Simulation summary

La3AlO (Pm-3m) was studied in DFT-PBE, where its ΔE_f equals -1.32 eV atom⁻¹.